Simulation summary

| Crystal | Space group | Case | Functional | Remark | Net p spin on the atom (in its PAW sphere) [electrons] |
|---|---|---|---|---|---|
| α-Al2O3 | R-3c | C on Al's site next to Mg on Al's site, charge -1, spin 1/2, about C1 symmetry, nucleus: O with 1 C at 1.40 Å and 3 Al at 1.93 to 2.23 Å, 1.4 Å from the atom with the most spin | HSE06 | - | 0.034 |
| ferroelectric orthorhombic hafnium oxide | - | C–C complex (C_O–C_O), charge +1, spin 1/2, on the O site with 4 Hf at a mean 2.18 Å and the O site with 4 Hf at a mean 2.18 Å, about C1 symmetry, nucleus: O with 4 Hf at 2.11 to 2.33 Å, 3.48 Å from the atom with the most spin | HSE06 | the electron may be partly the host's own | 0.016 |
| bixbyite indium oxide | Ia-3 | Ir on the In site, charge +1, spin 1/2, on the In site with 6 O at a mean 2.18 Å, about Ci symmetry, nucleus: O with 1 Ir at 2.00 Å and 3 In at 2.22 to 2.29 Å, 2.0 Å from the atom with the most spin, mean of 2 alike | HSE06 | - | 0.040 |
| wurtzite aluminum nitride | - | Ge–Mg complex (Ge_Al–Mg_Al), charge +1, spin 1/2, about Cs symmetry, nucleus: N with 3 Al at 1.91 Å and 1 Mg at 2.20 Å, with the most spin | HSE06 | - | 0.429 |
| monoclinic ZrO2 | P21/c | N on O's site next to N on O's site, charge +3, spin 1/2, on the O site with 3 Zr at a mean 2.09 Å and the O site with 3 Zr at a mean 2.09 Å, about C1 symmetry, nucleus: N with 1 N at 1.18 Å and 3 Zr at 2.36 to 2.86 Å, part of the defect and with the most spin, mean of 2 alike | HSE06 | - | 0.239 |